Simulation summary

| formula | symmetry | case | theory | calculated bandgap energy [eV] |
|---|---|---|---|---|
| AgAs2BiSe6 | - | sheet | AM05 | 0.55 |
| YGa | Cmcm | - | HSE06 hybrid DFT | 0.00 |